| Compound | Symmetry | System | Functional | Remark | Isotropic part of the ¹⁷O hyperfine tensor [MHz] | Electron–nuclear dipolar coupling constant T for ¹⁷O (A∥ = A_iso + 2T) [MHz] | ¹⁷O NQCC [MHz] | ∫(ρ↑ − ρ↓) dV over the atom's Voronoi cell [electrons] |
|---|---|---|---|---|---|---|---|---|
| ZnGaInO₄ | P2/m | complex formed by an In vacancy and In-site W, Ga and Zn ordered in rows, charge -1, spin 1/2, on the In site with 6 O at a mean 2.19 Å and the In site with 6 O at a mean 2.19 Å, about C1 symmetry, nucleus: O with 1 W at 2.03 Å, 1 Zn at 2.03 Å and 2 In at 2.21 to 2.27 Å, 2.03 Å from the atom with the most spin | DD-PBE0 on HSE06 geometries | sensitive to the k-mesh | -1.28 | -5.96 | -1.05 | 0.049 |
| monoclinic HfO₂ | - | complex formed by Hf-site Sn and O-site C, charge -1, spin 1/2, on the O site with 4 Hf at a mean 2.20 Å, about C1 symmetry, nucleus: O with 3 Hf at 2.08 to 2.14 Å, 2.68 Å from the atom with the most spin | DD-PBE0 on HSE06 geometries | this charge is never the stable one | -13.7 | -7.38 | 1.56 | 0.045 |